Calculated properties

TaNbW6 (Cmmm)
functional: r²SCAN
energy of formation: -0.08 eV/atom

Sc2Ti2Ir3 (R-3m)
functional: PET-MAD-S 1.6 (machine-learned potential)
energy of formation: -0.98 eV/atom

ErSb₂O₄Cl (P4/mmm, #123)
functional: GGA-PBEsol
energy of formation: -2.08 eV/atom

Mo6C5 (C2/m)
functional: SevenNet-l3i5 (machine-learned potential)
energy of formation: -0.02 eV/atom

Ce₂S₂Te (I4/mmm, #139)
functional: PET-OMat-S (machine-learned potential)
energy of formation: -1.64 eV/atom

Pd₃InSn₂ (P6/mmm, #191)
functional: RPA@r2SCAN
remark: doubtful: it includes the strain energy of another functional's geometry
energy of formation: -0.54 eV/atom

Au₇Pt (I4/mmm, #139)
functional: BEEF-vdW
energy of formation: 0.01 eV/atom

Pt₂CoAl₃ (P4/mmm, #123)
functional: r2SCAN-L
energy of formation: -0.78 eV/atom

K2VI5Br (I4mm)
functional: r²SCAN
energy of formation: -1.24 eV/atom

Mo₃Co₃Ni₂ (Pmm2, #25)
functional: AM05
remark: doubtful: it includes the strain energy of another functional's geometry
energy of formation: 0.12 eV/atom

BiI (F4̄3m, #216)
functional: DFT-LDA
energy of formation: 0.26 eV/atom
experimental value: BiI (C2/m): formation enthalpy -13.33 kcal/mol (298 K)

C8H7IO2Ru (P-1)
functional: r2SCAN+rVV10
energy of formation: -0.28 eV/atom

Cu₇S₅SeTe (R3m, #160)
functional: PET-OMat-S (machine-learned potential)
energy of formation: -0.15 eV/atom

CeIrGa₃ (I4mm, #107)
functional: SevenNet-0 (machine-learned potential)
remark: doubtful: it relaxed to a cell whose proportions differ from the given one's by over 8%
energy of formation: -0.66 eV/atom

CaSn2Cd3O6 (P4mm)
functional: r2SCAN+D3(BJ)
energy of formation: -1.37 eV/atom

RbGaBr6 (P1)
functional: r²SCAN
energy of formation: -1.17 eV/atom